DFT results

r2SCAN+rVV10 shifted to the HSE06 gap run on Co(BC4N4)2·2H2O in No. 5 finished: refractive index n_c at 589 nm = 1.56, index of refraction for 589 nm light polarized perpendicular to the bc-plane = 1.58, index of refraction for b-polarized light (589 nm) = 1.59